DFT results

## amorphous SiO2 with 4.1 OH per nm², etch step (*O)2Si(OH)2 + HF(g) → (*O)SiF(OH)2 + *OH (HF breaking the Si-O back bond; once the site has reacted with 1 H2O), at the Si that starts bonded to O at 1.61, O at 1.63, O at 1.63 and O at 1.63 Å, whose 1.63 Å bond breaks, 1.45 nm² cell
HSE06-D3(BJ)//r2SCAN+rVV10 results
remark: one patch of a glass that a learned potential made; one site of one small amorphous model; the surface is metastable, as it has a lower form
calculated electronic gap of the starting thin slab model, counting surface states: 7.39 eV
highest occupied level of the slab relative to the vacuum level before reaction: -9.02 eV
lowest unoccupied orbital energy of the initial slab on the absolute vacuum scale: -1.63 eV
calculated E_gap (thin slab, incl. surface states, products adsorbed): 7.47 eV

## Si₀.₅Ge₀.₅(100) surface with OH on the Si atom and H on the Ge atom of every dimer, on alternating sides of the dimer row, etch step (*Ge)(*GeH)(*Si)Si(OH) + HF(g) + H2O(g) → (*Ge)(*GeH)SiF(OH) + *SiH + H2O(g) (HF breaking the Si-Si back bond, with H2O as the proton's relay), initial coordination shell of Si: O at 1.66 Å, Si at 2.36 Å, two Ge at 2.40 and 2.47 Å, rupture of the 2.36 Å bond, supercell area 1.22 nm²
HSE06-D3(BJ)//r2SCAN+rVV10 results
remark: its k-points omit Γ, so the gap may be too wide; one random arrangement of the alloy
calculated electronic gap of the starting thin slab model, counting surface states: 1.89 eV
highest occupied level of the slab relative to the vacuum level before reaction: -4.99 eV
lowest unoccupied orbital energy of the initial slab on the absolute vacuum scale: -3.10 eV

## Si(111), with one H on each top Si atom, etch step (*Si)3Si• + FNO(g) → (*Si)3SiF + NO(g) (the dangling bond taking F from FNO), 1.15 nm² cell
HSE06-D3(BJ)//r2SCAN+rVV10 results
remark: its k-points omit Γ, so the gap may be too wide
calculated electronic gap of the starting thin slab model, counting surface states: 1.49 eV
highest occupied level of the slab relative to the vacuum level before reaction: -5.30 eV
lowest unoccupied orbital energy of the initial slab on the absolute vacuum scale: -3.80 eV

## bare GaN(11-20), reaction N2H4(g) → N2H3* + H* (dissociative adsorption; N2H3 goes to the Ga atom and H to the N atom) at two bonded surface atoms (bare Ga and bare N), cell area 1.14 nm²
r2SCAN+rVV10 results
remark: its k-points omit Γ, so the gap may be too wide
calculated E_gap (thin slab, incl. surface states, before reaction): 3.10 eV
calculated transition-state bandgap of the thin slab with surface states included: 2.33 eV
calculated energy gap of the thin slab including surface states with the products bound to the surface: 2.34 eV

## 4H-SiC(0001) with hydrogen surface termination, neutral Ga atom on Si's site, cell area 0.98 nm²
HSE06-D3(BJ)//r2SCAN+rVV10 results
remark: its k-points omit Γ, so the gap may be too wide
calculated gap of the thin slab with its surface states (with Ga in the top atomic layer, without that site's H): 3.33 eV
highest occupied level of the slab (with Ga in the top atomic layer, without that site's H, relative to vacuum): -6.40 eV
lowest unoccupied level of the slab (with Ga in the top atomic layer, without that site's H, relative to vacuum): -3.08 eV

## β-Si₃N₄(0001) (NH₂: 6.0 nm⁻², NH: 6.0 nm⁻²), etch step (*N)2(*NH)SiF + HF(g) → (*N)2SiF2···*NH2 (HF adding across the Si-N back bond (to *NH); biaxially strained by +2%), cell area 1.56 nm²
HSE06-D3(BJ)//r2SCAN+rVV10 results
calculated electronic gap of the starting thin slab model, counting surface states: 4.37 eV
highest occupied level of the slab relative to the vacuum level before reaction: -5.10 eV
lowest unoccupied orbital energy of the initial slab on the absolute vacuum scale: -0.74 eV
calculated transition-state bandgap of the thin slab with surface states: 4.66 eV
calculated E_gap (thin slab, incl. surface states, products adsorbed): 4.48 eV

## (0001)-oriented AlN whose top aluminum layer is 75% NH₂-capped and 25% NH₃-capped, etch step *Al + *NH2 + HF(g) → *Al-F + NH3(g) (HF turning NH2 into NH3), cell area 1.00 nm²
HSE06-D3(BJ)//r2SCAN+rVV10 results
remark: one edge is a state of the slab's back; the polar slab has an unscreened field; the saddle covers only a later part of the step
calculated transition-state bandgap of the thin slab with surface states: 3.17 eV

## fluorinated bixbyite Y2O3(111), with 3.1 bridging F per nm², etch step *YF2 + HCl(g) → *YF2-Cl + H (on 1 O) (HCl splitting its H-Cl bond), 1.94 nm² cell
r2SCAN+rVV10 results
calculated electronic gap of the starting thin slab model, counting surface states: 4.25 eV
calculated E_gap (thin slab, incl. surface states, products adsorbed): 4.26 eV